{"compound": "NiCuSe2S2(110)", "space_group": "P2/m", "system": "8.7 Å thick", "method": "DFT (PBEsol)", "surface energy [J/m²]": 0.31}
{"compound": "costibite cobalt antimony sulfide(100)", "system": "7.2 Å thick", "method": "DFT (PBEsol)", "surface energy [J/m²]": 1.27}